Formula & System & Method & Remark & Energy relative to the same capacitor with a polar film [meV per formula unit] & Part of the energy relative to the polar capacitor that comes from the two interfaces and the field [J/m²] \\
\hline
P42/nmc-phase ZrO$_2$(100) slab between two N-terminated TiN(111) contacts held at the same potential & 8 cation planes thick, clamped to the polar phase's lattice, pseudocubic indices, fourfold axis in the plane along the polar phase's long axis, rock-salt TiN strained to fit the film, abrupt single-domain model & RPBE on r2SCAN+rVV10 geometries & not checked against measurements; an electrode reconstructed; an electrode reconstructed in the reference capacitor & -46 & -0.85 \\